Computed values

According to ωB97M-V/SMD//B3LYP-D4, the aqueous cleavage of the Sn-O bond of Sn(OH)3-OSn(OH)2CH3 (a cluster model of a tin-oxo resist) by HF with H3O⁺ (via initial addition of the incoming ligand to the metal, 1 M etchant as a preformed complex, 3 added explicit waters) (remark: this method missed its lab check; includes the metal's uptake of water; the metal may hold too few waters; forms with a further bridge, which can be much lower, were left out) has an electronic energy of the exit-channel complex relative to the separated-reactant asymptote of -172.0 kJ/mol.
According to r²SCAN-D4//ωB97X-D3(BJ), the gas-phase bond fission of NOI yielding NI + O (remark: not checked against measurements) has a ΔE_diss(0 K) of 5.58 eV.
According to RPBE ΔSCF on r²SCAN+rVV10 geometries, an F atom (bonded to Ru of the surface; F-surface Ru 2.10 Å) of reacted ClF3 (split into ClF2 (on Ru) and F (on Ru)) on (0001) surface of ruthenium with every fcc hollow occupied by one hydrogen atom (adsorbed at a surface density of 0.99 × 10¹⁴ per cm²) (remark: its lab check passed, but had no case like this; other products may be lower) has a F 1s binding energy (referenced to the Fermi level, calibrated to one measured line) of 682.54 eV.
According to rev-vdW-DF2, Al/Ir-terminated IrAl(110) with one Ir atom 4.4 Å below the surface replaced by Cu has a h_Cu above the clean-surface top atomic plane of -4.39 Å, an off-site displacement of Cu of 0.04 Å, a Cu–Al nearest-neighbour distance of 2.59 Å, a Cu–Ir nearest-neighbour distance of 2.94 Å, a QTAIM charge of Cu of -0.56 e and a maximum host-atom displacement Δr_max of 0.03 Å.
According to HSE06 on r²SCAN geometries, an In atom (neighbours O at 2.05, 2.13, 2.17, 2.26 and 2.29 Å; nearest metal Zn at 3.09 Å; 4.66 Å from the defect) at an O vacancy (charge +1; the missing O was bonded to 3 In and 1 Ga; nearest metals In at 1.9 Å, In at 2.3 Å, In at 2.5 Å, Ga at 2.8 Å and In at 3.8 Å) in amorphous multicomponent oxide with In, Ga and Zn cations in a mole ratio of 3:2:1 (remark: a learned potential made the glass; it may ionize in a larger cell; this form is never the stable one in HSE06) has a Ns↑ − Ns↓ in the atom's PAW sphere of 0.009 electrons, an on-site p spin magnetisation within the PAW radius of 0.003 electrons and a l = 2 spin population in the atom's PAW augmentation sphere of 0.001 electrons.
At the rev-vdW-DF2 on r²SCAN+rVV10 geometries level, one N2 molecule in amorphous phase of Si3N4 (remark: not checked against measurements; a learned potential made the glass; for the intact gas, which may also react with the glass) shows a solution energy E_sol at the lowest-energy site (gas-phase reference, negative = bound, median over 5 simulation cells) of 1.23 eV.
At the ωB97M-V//ωB97X-D3(BJ) level, gaseous TiCpF2 (name: (cyclopentadienyl)difluorotitanium) (remark: a ground state's spin is unsure; spin-contaminated) shows an anion energy change on optimisation from the neutral molecule's geometry of -0.22 eV.
According to DFT (LDA), Pca2₁ ZrO2 ((101) film, biaxial in-plane strain of 0%) (remark: not checked against measurements) has an εr^S (static, mean) of 24.5, a film k value (static, out-of-plane, fixed strain) of 23.5, a tr(ε∞)/3 of 5.50, a clamped static relative permittivity along a (long axis) of 21.3, a clamped static relative permittivity along b of 26.8 and a clamped static relative permittivity along the polar axis c of 25.5.
At the B2GP-PLYP-D3(BJ)//ωB97X-D3(BJ) level, the gas-phase dissociative electron attachment e⁻ + ZnFCl → ZnF + Cl⁻ (remark: not checked against measurements) shows a 0 K thermochemical threshold energy of 0.78 eV.
According to r²SCAN molecular dynamics, the recoil ejection of SiH from the surface of (110)-oriented Si slab with each top Si atom singly terminated by H (kick 50° from the outward normal at a random open azimuth to the group SiH as a whole, which has 3 Si-Si bonds to the surface and whose Si lies 1.22 Å below the highest atom, 1.25 nm² cell at 0 K, one trajectory after a recoil of 12.64 eV) has a change in potential energy ΔU at t = 8.91 fs of 2.80 eV, a change in potential energy ΔU at t = 18.6 fs of 4.78 eV, a change in potential energy ΔU at t = 28.6 fs of 6.00 eV, a change in potential energy ΔU at t = 40.76 fs of 6.33 eV, a change in potential energy ΔU at t = 54.9 fs of 7.29 eV and a change in potential energy ΔU at t = 70.25 fs of 7.75 eV.
At the hybrid DFT (HSE06) level, Ru replacing Hf in baddeleyite-type HfO2 (charge 0, spin 1, about C1 symmetry, nucleus: O with 3 Hf at 2.15 to 2.28 Å and 1 Ru at 2.19 Å, 2.19 Å from the atom with the most spin) shows a smallest-magnitude principal value of the ¹⁷O hyperfine tensor of -2.17 MHz, a ¹⁷O HFC principal value Aii (second largest in magnitude) of -3.37 MHz, a principal component of A(¹⁷O) with the largest absolute value of -8.87 MHz and a core contribution to the ¹⁷O Fermi contact term of 1.04 MHz.
At the DFT (r2SCAN) level, an O vacancy near the interface of ZrO2/SiO2 on Si(001) (2.2 Å into the amorphous SiO2 from interface 1, the upper (001) face of Si against SiO2, at a site bonded to 2 Si, Fermi level at the VBM of Si, against O2 molecules) (remark: one site in one model; not checked against measurements) shows a defect formation energy E_f for q = 0 of 5.61 eV.
According to r²SCAN-D4/SMD//B3LYP-D4 with no outer waters, the aqueous conversion of [Cu(C4H4O6)(H2O)3] (octahedral, doublet, ligand bound by 1 alcohol OH and 2 carboxyl O, protonated at alcohol O and coordinated alcohol O) to [Cu(C4H4O6)(H2O)4] (square pyramidal, doublet, ligand bound by 1 carboxyl O, protonated at alcohol O ×2) (balanced by liquid water; ligand, in any protonation state: L-tartrate) (remark: not checked against measurements) has a standard free energy change ΔG° at 25 °C of 11.2 kJ/mol.
According to transition-state theory on optB88-vdW//r²SCAN+rVV10, dichlorobis(cyclopentadienyl)hafnium adsorbed on a full inhibitor layer of acetylacetone (enol) (bound by Hacac → C5H7O2* + ½ H2; 2.7 per nm²) on bare Cu(111) (1.48 nm² cell, gas at 10 Pa) (remark: not checked against measurements; the inhibitors move aside, over an unknown barrier; with estimated vibrations) has a log10(θ) at adsorption-desorption equilibrium for the intact molecule, 250 °C, reactions ignored of -4.7.
According to r²SCAN-D4//PBE0-D3(BJ), the gas-phase reaction TiCl(OH)3 → TiCl(OH)2 + OH (remark: not checked against measurements) has a BDE_298 of 451.8 kJ/mol.
According to DFT (LDA), a parallel bilayer of CdI2-type CaCl2 on InSe sliding from AbbA BcA to AbbA CaB stacking (anion positions in capital letters, lowest plane first, strained to remove the lattice mismatch) (remark: not checked against measurements) has a lattice constant of 3.962 Å, a change in the vacuum-to-vacuum electric potential difference, top minus bottom of -78.4 mV, a switchable 2D polarisation (half the magnitude of the change in vertical dipole per unit area) of 0.347 pC/m, a sliding barrier (out of AbbA CaB stacking) of 20.63 meV per unit cell, a sliding barrier per area (out of AbbA CaB stacking) of 1.517 meV/Å² and a sliding barrier (out of AbbA BcA stacking) of 13.04 meV per unit cell.
At the optB88-vdW//rev-vdW-DF2 level, the reaction Al(CH3)3F* → Al(CH3)3* + F* on Al-terminated γ-TiAl(110) (remark: the same calculation in rev-vdW-DF2 missed its lab check; the surface itself rearranges; DFT didn't follow the whole path; further bonds break past the saddle) shows a forward barrier Ea,fwd, referenced to the adsorbed reactant of 0.74 eV.
According to a collision-limit estimate on ωB97M(2)//PBE0-D3(BJ), the gas-phase reaction Al(allyl)3 → Al(allyl)2 + allyl (remark: not checked against measurements) has an upper bound on log10(k∞/s⁻¹) at 200 °C of -10.9, an upper bound on log10(k∞/s⁻¹) at 300 °C of -5.6 and an upper bound on log10(k∞/s⁻¹) at 400 °C of -1.9.
At the HSE06 on r²SCAN geometries level, an O atom (bonded to 2 Ga; 3.91 Å from the defect) at interstitial H (charge +1; as a hydroxyl; nearest metals Ga at 2.4 Å, Zn at 2.5 Å, Zn at 2.5 Å, Zn at 2.6 Å and Zn at 2.8 Å) in a-GaZnO (Ga:Zn = 1:2) (remark: such values missed their lab check; a learned potential made the glass; includes a lasting rearrangement of the glass; the sign means little, as η is near 1) shows a C_Q (e²qQ/h) of ¹⁷O of -4.73 MHz.
According to r²SCAN+rVV10 with PBEsol's Born charges and ε∞, the Sr3Zr2O7 member of the Ruddlesden-Popper homologous series ((001) film at 0% biaxial strain, space group Cmc21, the ideal Ruddlesden-Popper cell's axes a ≤ b, single domain at 0 K and fixed strain) (remark: not checked against measurements) has a min. principal dielectric constant (static) of 18.2, an intermediate principal static dielectric constant of 26.9 and a maximum static dielectric eigenvalue ε_max of 34.9.
According to r²SCAN+rVV10, polar orthorhombic (Pca21) ZrO2 with Sn on 3.12% of the cation sites and uncompensated vacancies on 3.12% of the O sites (stress-free, one quasi-random Zr31SnO62 cell) has a volume per cation site of 33.97 Å³ and an average polar distortion amplitude per anion, measured from the fluorite positions of 0.279 Å.
At the r²SCAN+rVV10 in VASP level, AlCl3 on rutile TiO2(110) with a chlorinated surface of 2.6 terminal and 2.6 bridging Cl per nm² (molecular adsorption, coverage 0.87 nm⁻²) (remark: not checked against measurements; depends on the slab's thickness) shows a binding energy relative to ½ Al2Cl6 (negative = more stable than ½ Al2Cl6) of -1.06 eV.
At the DFT (r2SCAN) level, ordinary Zn–O bond in the vicinity of the interface of amorphous HfO2 on amorphous InGaZn4O7 (1.9 Å into the amorphous InGaZn4O7 from interface 2, total charge 0, reaction: among the atoms of Zn-O + HF, a step that breaks Zn-O, Zn-F, O-Hf, Hf-O and O-H and forms Zn-F, O-Hf, O-H and Hf-O) (remark: one path at one site in one model; a more direct path may be much lower; may include a change elsewhere in the stack; an end point may not be fully relaxed; not checked against measurements) shows a forward barrier height of 1.25 eV and a barrier height for the reverse reaction of 0.85 eV.
At the DFT (r2SCAN) level, an O atom (bonded to 2 In, 1 Ga and 1 Zn; 2.31 Å from the defect) at interstitial H (charge +1; as a hydroxyl; nearest metals Zn at 2.4 Å, Ga at 2.5 Å, In at 2.8 Å, In at 2.9 Å and Zn at 2.9 Å) in InGaZnO4 (amorphous) (remark: such values missed their lab check; a learned potential made the glass; includes a lasting rearrangement of the glass) shows a C_Q (e²qQ/h) of ¹⁷O of -3.46 MHz and a quadrupole asymmetry parameter η of 0.86.